First-principles data

HSE06//r²SCAN+rVV10 predicts that the removal of one surface atom as H2O(g) on initially bare α-Al2O3(1-102), after adsorbing 1.6 HBr per nm² (1.22 nm² cell) (remark: not checked against measurements; an upper bound) has a removal energy at the easiest site found, with any ligands taken from the surface of 2.66 eV. r²SCAN+rVV10 predicts that the band of the O-H stretch of weakly hydrogen-bonded OH bonded to Si (the lower in wavenumber of 2 such; one mode per cell) at the reacting site after the step O-SiMe3* + [AlMe2(OiPr)]2 → O-Al2Me3(OiPr)2* + SiMe4 (earlier: SiMe3(NMe2) binds at O-H and loses NMe2 as HNMe2) on α-cristobalite SiO2(101) with 4.9 single silanols per nm² (1.6 nm² cell) (remark: the product may have lower forms) has a mean internuclear distance r of the bonds taking part in the stretch of 0.966 Å, a longitudinal Cartesian force constant between the bonded atoms of 47.0 eV/Å² and a d(H···C) of 2.49 Å. DFT-PBEsol predicts that a S adatom on Ta(100) (remark: the same calculation in r2SCAN+rVV10 missed its lab check on barriers) has an adatom migration barrier for hopping in the most favorable direction of 1.491 eV. r²SCAN on rescaled PBEsol geometries gives a suspended (111)-oriented film, 1.13 nm in thickness, of Pt (space group Fm-3m, #225) (thickness: 5 atomic layers, top-side adsorbate: ordered O at 7.5 atoms/nm², temperature: 300 K, transport direction: [1-21]) (remark: not checked against measurements) a ballistic conductance per unit width of 16.8 G₀/nm, a ballistic conductance normalised to cross-sectional area of 1.14 ×10¹⁵ S/m², a Sharvin conductance per unit area relative to the bulk value of 0.554, an electrical conductivity normalized to the bulk value for the same constant relaxation time of 0.359 and a ballistic conductance normalised by that of the bare film for the same transport direction of 0.646. r²SCAN ΔSCF on r²SCAN+rVV10 geometries gives a C atom (in C2H5; bonded to 2 H and C, and to Si of the surface) of reacted AlEt3 (split into C4H10AlF (with F from the slab, on F) and C2H5 (on Si)) on β-Si3N4(0001) carrying 6.0 F nm⁻² and 6.0 NH nm⁻² (at a coverage of 0.67/nm²) (remark: its lab check passed, but had no case like this; other products may be lower) an E_B(C 1s) (adsorbate-free surface E_vac = 0, calibrated to one experimental line) of 289.35 eV. rev-vdW-DF2 predicts that the band of the rock of CH3 bonded to C (mixed with the rock of CH3 bonded to N; C-C stretch of CH3 bonded to C; the higher in wavenumber of 2 such; 4 modes per cell) at the reacting site after the step O-H* + Hf(NEtMe)4 → O-Hf(NEtMe)3* + HNEtMe on Ge(100)-(2×1) with coadsorbed OH and H (one pair per dimer, all OH along one edge of the dimer row) (lateral cell size 1.3 nm²) (remark: the product may have lower forms) has an intensity-weighted band centre (harmonic) of 1050 1/cm. DFT-r2SCAN predicts that tin-doped InAs (F-43m) with a dopant concentration of 5.6×10²⁰ atoms/cm³ (3.12% of the arsenic replaced) (neutral dopants in a periodic supercell, lattice constants fixed at the undoped r2SCAN+rVV10 values, without SOC) (remark: the same calculation in HSE06 missed its lab check) has an increase in the optical absorption threshold energy of 0.266 eV. DD-r²SCAN gives a vacancy–F defect pair (V(In)–F(i)) in bixbyite In2O3 (space group Ia-3, #206) (6-coordinate In site, mean In–O bond length 2.19 Å, spin-only moments 2 μB (charge 0) and 1 μB (charge -1)) (remark: the same atoms are lower as another defect; one charge is never the lowest (negative U); from an extrapolated curve; such barriers missed their lab check, and real ones can be far lower) a Marcus barrier height for electron trapping at the defect with charge 0 of 0.06 eV. DFT-r2SCAN predicts that Ni_i in amorphous GeS2 (defect charge 0, ensemble average over cells) (remark: a learned potential made the glass; the guest binds to a flaw of the glass in some cells) has a Ni Bader charge, initial configuration of migration of 0.59 e, an initial-state total magnetic moment for migration of 1 μB, a minimum Ni–neighbour separation at the beginning of the migration path of 2.23 Å and a lattice strain energy of the amorphous network before the migration jump of 1.27 eV. rev-vdW-DF2 gives CH3OH adsorbed on Mo(110) precovered with 8.9 Cl per nm² (1.12 nm² cell) (remark: this method missed its lab check on clean surfaces) an E_ad (negative = bound) of -0.20 eV. r²SCAN+rVV10 predicts that the band of the As-H stretch of AsH2 bonded to Si (the lower in wavenumber of 2 such; one mode per cell) at the reacting site after the step AsH3(g) → AsH2* + H* (at the two atoms of one dimer (bare Si and bare C)) on clean Si(001)-2×1 (2.4 nm² cell) (remark: the product may have lower forms) has a mean internuclear distance r of the bonds taking part in the stretch of 1.526 Å and a longitudinal Cartesian force constant between the bonded atoms of 16.2 eV/Å². r²SCAN ΔSCF on r²SCAN+rVV10 geometries predicts that a C atom (in CH2; bonded to 2 H, and to 3 Rh of the surface) of the adsorbed product of the step Me* → CH2* + H* (earlier: Me is adsorbed alone) on clean Rh(111) (at a coverage of 1.01/nm²) (remark: the product may have lower forms) has a C 1s core-level binding energy (CLBE, Fermi-level reference, aligned to one measured peak) of 283.62 eV. DFT-r2SCAN predicts that a Zn atom (bonded to 4 O at 1.91 to 2.16 Å) in amorphous In-Zn oxide (In:Zn = 1:1) (defect-free, quenched sample 7) (remark: such values missed their lab check; a learned potential made the glass) has a ⁶⁷Zn quadrupolar coupling constant C_Q of 24.7 MHz and a quadrupolar asymmetry of 0.73. HSE06 ΔSCF on r²SCAN+rVV10 geometries gives a surface O atom (bonded to 3 Hf; 4.7 Å below the adsorbate-free surface's top heavy atom; one of 2 alike) beside intact adsorbed AlCl3 on HfO2(-111) (monoclinic, fluorinated, F coverage 18.3 nm⁻²) (at a coverage of 0.76/nm²) (remark: its lab check passed, but had no case like this; the surface is metastable, as it has a lower form; a bond of the surface opens) an E_B(O 1s) (adsorbate-free surface E_vac = 0, calibrated to one experimental line) of 537.56 eV and a XPS chemical shift of O 1s from the substrate component of -0.39 eV. DD-r²SCAN + one-dimensional multiphonon theory with HSE06 coupling gives a C–H defect pair (C(i)–H(i)) in 4H-SiC (total magnetic moment 1 μB for q = 0 and 0 μB for q = -1, metastable configuration at q = -1) (remark: such values missed their lab check badly, and real capture can be far faster) a direct MPE electron capture cross section at 300 K (initial charge 0) of 3.8e-16 cm². RPBE//rev-vdW-DF2 predicts that the reaction ScCp3* → Sc(cyclo[CCHCHCHCH])Cp2* + H* on Al/Sc-terminated Al3Sc(111) precovered with 2.5 CH3CH(CH2)CH3 per nm² (simulation cell of 2.03 nm² in the surface plane) has a difference in gas-referenced transition-state energy between the covered and clean surfaces (covered − clean) of 0.77 eV. harmonic transition-state theory on optB88-vdW//rev-vdW-DF2 gives the reaction TiCpCl3* + SiI3* → TiCpCl2* + SiClI3* on Si/Ti-terminated C54-TiSi2(131) (axes a < b < c) (remark: the same calculation in rev-vdW-DF2 missed its lab check on barriers; only an estimate, as no saddle converged; a reactant or product has no intact minimum) a log10 k_fwd (s⁻¹ per site, unit coverages) at 200 °C of -5.1, a log10 k_fwd (s⁻¹ per site, unit coverages) at 300 °C of -2.1 and a log10 k_fwd (s⁻¹ per site, unit coverages) at 400 °C of 0.0. HSE06 on r²SCAN geometries gives a Zn atom (bonded to 4 O; 2.68 Å from the defect) at interstitial H (charge -1; as a hydroxyl; nearest metals Zn at 2.2 Å, In at 2.3 Å, In at 2.4 Å, In at 2.6 Å and Zn at 2.7 Å) in indium zinc oxide (amorphous, 2 In per 1 Zn) (remark: such values missed their lab check; a learned potential made the glass; it may ionize in a larger cell; metals trap two of the electrons, and in HSE06 such forms are almost never as stable as charge +1; includes a lasting rearrangement of the glass) a ⁶⁷Zn quadrupolar coupling constant C_Q of -27.5 MHz. RPBE on r²SCAN+rVV10 geometries gives Y adatom on a free-standing 1H-MoSe2 monolayer with two neighbouring V_Se2 column vacancies, top and bottom Se missing in each (remark: the same calculation in r2SCAN+rVV10 missed its lab check) an adsorption energy at the most stable site, relative to the isolated atom (positive = bound) of 5.09 eV and a most favorable site energy, adatom on the perfect sheet as reference of -3.69 eV. DFT-r2SCAN predicts that a near-interfacial H_i defect in the SiO2-on-4H-SiC(11-20) structure (z = 4.3 Å into a-SiO2 (z = 0 at interface 1), nearest bonded atoms 1 O at q = +1 and 1 Si at q = -1) (remark: one site in one model; a metastable level in HSE06; its rebonding leaves an atom further out short of a bond; the H stays a proton, with its electrons on the stack's own atoms; the same calculation in HSE06 missed its lab check) has a Fermi level above the 4H-SiC VBM at which charge states 0 and -1 have equal formation energy of 1.59 eV. r²SCAN ΔSCF on r²SCAN+rVV10 geometries gives a C atom (in C4H12HfN2; bonded to 3 H and N; one of 4 alike) of the adsorbed product of the step O-H* + O-Hf(NMe2)3* → (O)2Hf(NMe2)2* + HNMe2 (earlier: Hf(NMe2)4 binds at O-H and loses NMe2 as HNMe2) on hydroxylated monoclinic ZrO2(-111), with 4.5 bridging OH per nm² (coverage 0.75 per nm²) (remark: not checked against measurements; the product may have lower forms) a core-level C 1s binding-energy shift relative to C bonded to 3 H and N in gaseous Hf(NMe2)4, a mean over 8 such atoms of -0.85 eV, an initial-state C 1s binding energy shift vs. C bonded to 3 H and N in gas-phase Hf(NMe2)4, mean of 8 such atoms of 0.06 eV and a final-state (screening) contribution to the C 1s core-level shift relative to C bonded to 3 H and N in gaseous Hf(NMe2)4, a mean over 8 such atoms of -0.91 eV. ωB97M-V//ωB97X-D3(BJ) predicts that the gas-phase dissociative ionization e⁻ + SeMePh → SeMe⁺ + Ph + 2 e⁻ (remark: not checked against measurements) has a thermochemical reaction threshold ΔE(0 K) of 11.96 eV. DFT-r2SCAN predicts that Zr replacing Hf at the metal-centered coherent twin boundary (cations on the twin plane), (111), in HfN (space group Fm-3m, #225) (remark: not checked against measurements; the reference site may not be converged) has a segregation energy at the site closest to the fault plane (negative = bound) of -0.032 eV and a change in fault energy per 1% of sites, estimated for a dilute random solid solution of 3.3 mJ/m². a collision-limit estimate on PBE0-D3(BJ) predicts that the gas-phase reaction Rh(Me-amd)(CO)2 → Rh(Me-amd)(CO) + CO (Me-amd: N,N'-dimethylacetamidinato) (remark: not checked against measurements) has an upper bound on log10(k∞/s⁻¹) at 300 °C of -2.1 and an upper bound on log10(k∞/s⁻¹) at 400 °C of 0.9.